Computed values

Crystal & Space group & Case & Functional & Remark & Result \\
\hline
rocksalt YN & - & O replacing N, sublattice concentration 1/16 & DFT (r2SCAN) & - & lattice parameter a 4.888 angstrom; mean distance between the dopant and its 6 nearest neighbours 2.480 angstrom; change in cell volume per atom -0.523 % \\
SnZrS$_2$Te$_2$ & - & sheet & DFT (r2SCAN) & - & lattice parameter a 3.817 angstrom; b 6.888 angstrom; vertical distance between the top and bottom atoms 3.265 angstrom \\
ZnSn2 & Fm-3m & Hg substituting for Zn, 1 in 8 & DFT (r2SCAN) & - & lattice parameter a 6.729 angstrom; mean distance between the dopant and its 8 nearest neighbours 3.017 angstrom; change in cell volume per atom 1.942 % \\
Zn$_7$S$_5$Te$_2$ & P1 & Sb replacing S (site 3 of 5), sublattice concentration 1/10 & DFT (r2SCAN) & - & lattice parameter a 3.943 angstrom; b 8.981 angstrom; c 9.815 angstrom; mean distance between the dopant and its 4 nearest neighbours 2.542 angstrom; change in cell volume per atom 2.614 % \\
HgCdMg$_2$Se$_4$ & I-42m & Sb replacing Mg, x_Sb = 25% & DFT (r2SCAN) & doubtful: the cells may differ in a second way, such as a distortion that only some of them made, so their differences needn't come from the stated change & lattice parameter a 6.191 angstrom; c 11.96 angstrom; mean distance between the dopant and its 4 nearest neighbours 2.802 angstrom; change in cell volume per atom 3.277 % \\
BaZrAs2O8 & P-3 & Sn substituting for As, 1 in 6 & DFT (r2SCAN) & - & lattice parameter a 5.440 angstrom; c 7.578 angstrom; mean distance between the dopant and its 4 nearest neighbours 1.946 angstrom; change in cell volume per atom 3.004 % \\
Nb$_2$HfP & Cmcm & Mo replacing Hf, sublattice concentration 1/6 & DFT (r2SCAN) & - & lattice parameter a 3.482 angstrom; b 9.848 angstrom; c 8.007 angstrom; mean distance between the dopant and its 15 nearest neighbours 3.103 angstrom; change in cell volume per atom -1.503 % \\
Sn2PtS6 & C2/m & - & r²SCAN+D3(BJ) & - & lattice parameter a 13.14 angstrom; b 3.624 angstrom; c 8.428 angstrom; density ρ 5.326 g/cc; average nearest-neighbor distance ⟨d$_{NN}$⟩ 2.463 angstrom; lattice angle β of the conventional cell 103.8 deg \\
Mn$_2$YSi$_2$ & I4/mmm & Ga replacing Si, x_Ga = 10% & DFT (PBEsol) & - & lattice parameter a 3.852 angstrom; c 10.29 angstrom; mean distance between the dopant and its 5 nearest neighbours 2.427 angstrom; change in cell volume per atom 1.008 % \\
rhombohedral perovskite NbKO$_3$ & - & Zr replacing K, sublattice concentration 1/7 & DFT (r2SCAN) & - & lattice parameter a 5.685 angstrom; c 6.971 angstrom; change in cell volume per atom -0.518 % \\
Y$_5$GeTe$_4$ & - & (001) film, thickness: approx. 9 Å & DFT (PBEsol) & - & lattice parameter a 9.563 angstrom; average nearest-neighbor distance ⟨d$_{NN}$⟩ 2.895 angstrom; vertical distance between the top and bottom atoms 6.432 angstrom \\
TaKO$_3$ & Pm-3m & Pt replacing Ta, sublattice concentration 1/7 & DFT (r2SCAN) & - & lattice parameter a 3.985 angstrom; mean distance between the dopant and its 6 nearest neighbours 1.991 angstrom; change in cell volume per atom -0.791 % \\